Calculated properties

amorphous HfO2 surface with an OH density of 6.7 nm⁻², reaction [C8H17O3P]H* + HfCp(NMe2)3 → [C8H17O3P]Hf(C5H5)(NMe2)2* + HNMe2 (HfCp(NMe2)3 = (cyclopentadienyl)tris(dimethylamido)hafnium) at a full inhibitor layer of octylphosphonic acid (bound by OctPO3H2 + OH* → PC8H17O3* + H* + H2O; 5.0 per nm²), less one molecule per cell,, 10 Pa gas pressure, 1.19 nm² cell; transition-state theory on optB88-vdW//r2SCAN+rVV10 (remark: not checked against measurements; from a constrained structure, not a true saddle; one patch of a glass that a learned potential made; the reference layer relaxed to a lower form; with estimated vibrations); k_B T² d ln k/dT for the reaction from the adsorbed state at 250 °C 5.13 eV; log10 of the first-order rate constant for reaction of the adsorbed species, in s⁻¹, at 250 °C -41.3; log10 of the reactive sticking probability at 250 °C -50.9